Simulation summary

Compound; Symmetry; System; Theory; Remark; Result
AuAl2; Fm-3m; K diffusing by the vacancy mechanism, substitutional on the Al site, paired with V_Al; PBEsol on r2SCAN geometries; "not checked against measurements; activation energies built on it missed their lab check"; migration barrier in all three dimensions 1.16 eV
gaseous SnClBr2; -; name: dibromochlorotin; binary-encounter-Bethe (BEB) theory on G0W0 levels//ωB97X-D3(BJ); this method missed its lab check; maximum total ionisation cross section by electron impact 15.9 Å²